Calculated properties

compound  case  method  remark  result
HfO<sub>2</sub> (polar orthorhombic, No. 29) doped with Ba and Ta on 6.25% and 12.5% of the cation sites respectively  stress-free, single Hf<sub>26</sub>Ta<sub>4</sub>Ba<sub>2</sub>O<sub>64</sub> special quasirandom structure, collective polarization reversal through the Pbcm intermediate with oxygen crossing the cation planes  r2SCAN+rVV10  not checked against measurements  switching barrier E<sub>b</sub> 101.7 meV per formula unit; ΔE(reversed − initial), same dopant site occupancy 2.2 meV per formula unit; spontaneous polarization P<sub>s</sub> (half the switched charge along c) 64.6 μC/cm2
O-precovered Ru(0001) (0.25 ML, hcp sites, 2×2)  Cr atom (bonded to 6 C, and to 3 Ru of the surface) of intact adsorbed Cr(CO)6, coverage 0.99 × 10¹⁴ cm⁻²  PBEsol ΔSCF on r2SCAN+rVV10 geometries  its lab check passed, but had no case like this; its calibration, in a metal, may not carry over; at best metastable, as a reacted form is lower; less sure for a transition metal in a compound  Cr 2p3/2 BE (vs. E<sub>F</sub>, one-point calibration to experiment) 574.49 eV
splitting of CH<sub>3</sub>C(CH)NC* into CH<sub>3</sub>CCH* + CN* on the mixed nickel/silicon-terminated NiSi(111) surface  -  RPBE//rev-vdW-DF2  not checked against measurements; the surface itself rearranges  reaction energy for separately adsorbed reactants and products -0.60 eV
zinc-blende ZnS(110) at one H<sub>2</sub>S per top Zn, of which 1/3 have split into SH and H  surface S atom (bonded to 2 H, and to Hf of the adsorbate; donating an H bond to S; 1.6 Å above the adsorbate-free surface's top heavy atom) beside reacted HfCl4 (turned into Cl4H2HfS (with H2S from the slab, on S and Zn)), coverage 0.82 × 10¹⁴ cm⁻²  r2SCAN+rVV10  the surface is metastable, as it has a lower form; other products may be lower  d<sub>min</sub>(S–H) 1.34 Å; maximum bond distance r<sub>max</sub>(S–H) 1.38 Å; sulfur–hafnium bond distance to the adsorbate 2.73 Å; r(H···S) as hydrogen-bond donor 2.21 Å